Q: What does DFT (PBE) give for BiVSc (I4/mmm, tetragonal)?
A: The magnetic moment is 0.0 μB/atom.

Task: estimate the r2SCAN+U result for rhombohedral Rh₃NiBaO₈ (No. 166) (remark: the magnetic order is undecided).
Answer: magnetic moment 0.0 μB/atom

Q: What does DFT (r2SCAN) give for Cr4ZnSb4Te (P3m1)?
A: The magnetic moment is 0.0 μB/atom.

Task: estimate the DFT (r2SCAN) result for ScAgRb<sub>2</sub>F<sub>6</sub> (Fm-3m, cubic).
Answer: magnetic moment 0.0 μB/atom

Task: estimate the r2SCAN+rVV10 result for CsNaWS4 (I-4).
Answer: magnetic moment 0.0 μB/atom

Task: estimate the DFT (PBE) result for Au<sub>2</sub>Lu (I4/mmm, tetragonal).
Answer: magnetic moment 0.0 μB/atom

Task: estimate the DFT (r2SCAN) result for Ti<sub>3</sub>O (P6<sub>3</sub>22, hexagonal).
Answer: magnetic moment 0.0 μB/atom

Q: What does r2SCAN+rVV10 give for Bi<sub>2</sub>CaTe<sub>4</sub> (Pnma, orthorhombic)?
A: The magnetic moment is 0.0 μB/atom.